Calculated properties

Formula; Space group; Case; Theory; Formation energy from the elements [eV per atom]; expt.
BaZn2; Imma; -; r2SCAN+rVV10; -0.20; -
NaLuSeS; #160; -; r2SCAN; -2.01; -
Lu₂Rh; #139; -; r2SCAN; -0.63; -
BaSrO₂; #194; -; HSE06; -2.64; -
ScZr2Ga2; P4/mbm; -; r2SCAN; -0.62; -
K₂MgSnI₆; #149; -; r2SCAN+rVV10; -1.15; -
Li₂GeWO₆; #146; -; r2SCAN+rVV10; -2.21; -
AcF₃ (actinium fluoride); #59; -; PBEsol; -4.16; -
Cs₂In₃; #139; -; r2SCAN+rVV10; -0.31; -
B₂SO₆; #43; -; r2SCAN+rVV10; -1.94; -
Zr2SnB2; P-6m2; -; r2SCAN; -0.86; -
LiNiRuGe; Pnma; -; r2SCAN; -0.28; -
HfSnN₂; #160; -; r2SCAN; -0.78; -
InTaO3; Fd-3m; -; r2SCAN; -2.44; -
SnNBr; #59; -; r2SCAN+rVV10; -0.25; -
CdZnS₂; #122; spin-paired calculation; r2SCAN; -0.89; -
HfTaC₂; #123; -; r2SCAN; -0.90; -
Cs₃AgP₄O₁₂; #1; -; r2SCAN; -2.25; -
AgGaTe₂ (silver gallium telluride); #26; -; HSE06; -0.39; AgGaTe2 (I-42d): formation enthalpy = -119.6 kJ/mol, or -0.3099 eV/atom (298 K, EMF)
TlPbI₃ (thallium lead iodide); #63; -; rev-vdW-DF2; -0.64; -
SrZrO3; P4mm; -; r2SCAN; -3.55; SrZrO3 (Pnma): formation enthalpy = -1778.2 kJ/mol (298 K)
Ca₃Ge₃H₂; #63; -; r2SCAN+rVV10; -0.64; -
SrCd(TeO₃)₂; #1; -; r2SCAN; -1.60; -
Sn₂SF₂; #12; -; rev-vdW-DF2; -1.58; -
ZrBeP; #194; -; r2SCAN; -0.89; -
Ag₂HgGeF₈; #3; -; r2SCAN+D4; -1.90; -
GeTe (germanium telluride); #31; -; optB86b-vdW; -0.09; GeTe (R3m): formation enthalpy = -7.8 kcal/mol (298 K)
LiSn₂Se₃; #164; -; r2SCAN+rVV10; -0.67; -
LaPdCuSi2; I-4m2; -; LDA; -0.81; -
NaLiW₂N₂F₈; #5; -; r2SCAN; -2.40; -
Zn₂SnSe₄; #82; -; r2SCAN+rVV10; -0.64; -
CsLiS; #129; -; r2SCAN; -1.38; -